According to r²SCAN, orthorhombic Sc6Ge5 (space group Ibam, No. 72) has an optical reflectivity R at 450 nm of 48 %, an optical reflectivity R at 550 nm of 49 %, an optical reflectivity R at 633 nm of 52 % and an optical reflectivity R at 650 nm of 51 %.
At the r²SCAN level, tetragonal GaNb5As2 (space group I4/mcm, No. 140) shows an optical reflectivity R at 450 nm of 53 %, an optical reflectivity R at 550 nm of 56 %, an optical reflectivity R at 633 nm of 57 % and an optical reflectivity R at 650 nm of 58 %.